{"formula": "RuSi", "sg": "Pm-3m", "case": "dissolved Al, rich limits set by the pure elements or spontaneous vacancies, ignoring other compounds", "xc": "PBEsol on r²SCAN geometries", "remark": "not checked against measurements", "equilibrium activation energy for diffusion by the interstitial mechanism, relative to its most stable site (Ru-rich limit) [eV]": 9.15, "equilibrium activation energy for diffusion by the interstitial mechanism, relative to its most stable site (Si-rich limit) [eV]": 8.23}
{"formula": "GaN", "case": "Fe-for-Ga substitution next to a S-for-N substitution (Fe(Ga)–S(N)), charge +1, spin 5/2, about C3v symmetry, nucleus: Ga with 4 N at 1.94 to 1.96 Å, 3.23 Å from the atom with the most spin, mean of 6 alike", "xc": "DFT-HSE06", "remark": "the isotropic part lacks core polarization", "principal value of A(⁶⁹Ga) closest to zero [MHz]": 5.93, "⁶⁹Ga principal hyperfine coupling constant (second largest in magnitude) [MHz]": 6.60, "⁶⁹Ga A-tensor eigenvalue of largest magnitude [MHz]": 9.67}
{"formula": "low-density amorphous structure of InGaZnO4 at 5.24 grams per cubic centimetre", "case": "In atom (neighbours O at 2.11, 2.12 and 2.20 Å; nearest metal Zn at 2.98 Å; 2.15 Å from the defect) with the most spin in its sphere at an O vacancy holding one H (charge 0; as H on metal; the missing O was bonded to 1 In and 2 Zn; nearest metals Zn at 1.6 Å, Zn at 2.0 Å, In at 2.1 Å, Zn at 3.8 Å and In at 4.0 Å)", "xc": "DFT-r2SCAN", "remark": "a learned potential made the glass; it may ionize in a larger cell; this form is never the stable one in HSE06", "integrated s spin density within the atom's PAW sphere [electrons]": 0.202, "atomic p spin population (PAW sphere) [electrons]": 0.063, "local d spin magnetization in the PAW sphere [electrons]": -0.003}
{"formula": "a-Ga-Zn-O (cation ratio Ga:Zn = 1:5)", "case": "Zn atom (bonded to 5 O at 1.98 to 2.16 Å), non-defective cell, melt-quench realization 5", "xc": "HSE06 on r²SCAN geometries", "remark": "such values missed their lab check; a learned potential made the glass", "⁶⁷Zn C_Q [MHz]": 28.5}
{"formula": "Si", "case": "Sb at a substitutional site next to interstitial Si (Sb(Si)–Si(i)), N↑ − N↓ equivalent to 0 μB at q = +1 and 1 μB at q = 0, higher-lying local minimum at q = +1", "xc": "HISS", "remark": "it has rearranged away from the named sites; this method missed its lab check", "(+1/0) CTL above the VBM [eV]": 0.30, "(+1/0) CTL below the CBM [eV]": 1.12}
{"formula": "rutile TiO2/SnO2 (100) superlattice", "case": "alternating 7 and 1 cation planes, zero stress, space group P2/m, ideal rutile axes", "xc": "DFT (LDA)", "remark": "not checked against measurements; the rutile cell can't hold a distortion that may lower it; functionals disagree on whether it's polar; undoped rutile TiO2 comes out much too soft", "ionic polarisation using formal charges [μC/cm2]": 0.0}
{"formula": "amorphous SiO2 with 4.1 OH per nm²", "case": "Cl atom (in Cl3Ta; bonded to Ta; accepting an H bond from O; Cl-Ta 2.33 Å; one of 2 alike) of the adsorbed product of the step O-H* + O-TaCl4* → (O)2TaCl3* + HCl (earlier: TaCl5 binds at O-H and loses Cl as HCl), coverage 0.69 per nm²", "xc": "HSE06 ΔSCF on r²SCAN+rVV10 geometries", "remark": "not checked against measurements; one small patch, and a learned potential made the glass; the surface is metastable, as it has a lower form; the product may have lower forms", "Cl 2p3/2 chemical shift referenced to gas-phase TaCl5, mean of 5 Cl bonded to Ta [eV]": -0.44}
{"formula": "[Ce(NCS)(H2O)7]²⁺ in aqueous solution", "case": "dodecahedral, doublet, ligand bound by 1 N; ligand, in any protonation state: thiocyanate", "xc": "ωB97M-V/SMD//B3LYP-D4 with no outer waters", "Ce charge in Knizia's intrinsic atomic orbital scheme [e]": 1.51, "intrinsic atomic orbital (IAO) charge of the NCS ligand [e]": -0.71, "average intrinsic atomic orbital (IAO) charge per coordinated water molecule [e]": 0.17, "q_IAO(most positive H) [e]": 0.432, "Ce atomic spin density": 1.01}
{"formula": "bare Cu(111) surface", "case": "reaction Cl* + SiH3* → SiH3Cl (ligand's removal by a reducing agent's fragment; following SiH3Cl → SiH3* + Cl*; the grafted Si is bonded to three Cu of the surface), 0.88 nm² slab cell", "xc": "transition-state theory on RPBE//r²SCAN+rVV10", "remark": "not checked against measurements; a lower path may exist", "base-10 logarithm of the barrier-crossing rate constant in s⁻¹ at 100 °C": -0.1, "base-10 logarithm of the barrier-crossing rate constant in s⁻¹ at 200 °C": 2.4, "base-10 logarithm of the barrier-crossing rate constant in s⁻¹ at 300 °C": 4.1, "base-10 logarithm of the barrier-crossing rate constant in s⁻¹ at 400 °C": 5.2}
{"formula": "pristine Ru(0001)", "case": "O atom (bonded to C, and to Ru of the surface; one of 2 alike) of intact adsorbed Co(CO)3(NO), surface coverage 0.99 nm⁻²", "xc": "PBEsol ΔSCF on r²SCAN+rVV10 geometries", "remark": "not checked against measurements; partly dissociated, with a bond stretched by over 18%", "O 1s BE shift (after adding the work function of the surface without adsorbates, reference: O attached to C in Co(CO)3(NO) vapor) [eV]": -3.75}
{"formula": "P-site-doped GaP (F-43m) with 7.7×10²⁰ Ge atoms per cm³ (3.12% of that sublattice)", "case": "without spin-orbit coupling, periodic arrangement of neutral dopant atoms, undoped bulk r2SCAN cell dimensions", "xc": "HSE06 on r²SCAN geometries", "remark": "not checked against measurements", "distance of the Fermi level below the top of the valence band when as many holes are added to the undoped host's rigid bands [eV]": 0.219, "DOS at the Fermi level in the rigid-band approximation (undoped host, same hole density) [per eV per cm³]": 5.4e+21}
{"formula": "Ga2O3 (amorphous)", "case": "one Ne atom, at one cell's bottleneck, in a ring of 5 Ga and 5 O atoms, centred 1.47 Å from the nearest atom of the undisturbed glass, closest contact Ne to O 2.34 Å, at the transition state", "xc": "r²SCAN+rVV10", "remark": "a learned potential made the glass; bonds of the glass change", "highest harmonic frequency from the guest-only partial Hessian [cm-1]": 330, "2nd highest harmonic frequency of the guest (host atoms fixed) [cm-1]": 320}
{"formula": "bare m-ZrO2(001)", "case": "etch step *ZrBr + HBr(g) → *ZrBr-Br + H (on 1 O), where Br is shared with Zr (HBr splitting its H-Br bond; once the site has reacted with 1 HBr), periodic slab with a lateral area of 1.07 nm²", "xc": "r²SCAN+rVV10", "remark": "the surface is metastable, as it has a lower form", "vacuum-referenced highest occupied eigenvalue of the slab prior to the step [eV]": -7.57, "E_LUMO − E_vac of the slab before reaction [eV]": -3.65, "change Δp in the outward component of the cell's electric dipole moment from the starting surface to the final state with products adsorbed [e Å]": -0.03}
{"formula": "a 5-atom Pt cluster on bare rutile TiO2(110)", "case": "lowest form found, unreacted with the surface", "xc": "rev-vdW-DF2", "remark": "the same calculation in r2SCAN+rVV10 missed its lab check; the program warned about an electronic state; depends on the slab's thickness", "Eb/n relative to isolated gas-phase atoms (positive = bound) [eV]": 4.14}
{"formula": "initially clean (100) surface of NbN after 1.3 N per nm² have each been replaced by 3 Cl", "case": "reaction N(surface) + 3 HCl(g) → 3 Cl(surface) + NH3(g), lateral cell area of 0.78 nm²", "xc": "RPBE//r²SCAN+rVV10", "remark": "not checked against measurements", "coverage-averaged reaction energy, 0 → this coverage [eV]": -2.83}
{"formula": "Ga3AlP4", "sg": "P-43m", "case": "Ni in an interstitial position (Ni(i)), alloy with an ordered atomic arrangement", "xc": "DFT-HSE06", "remark": "a lower state may be missing; this method missed its lab check on levels", "emission bandwidth at 300 K for electron capture by a center of charge +1 [eV]": 0.25}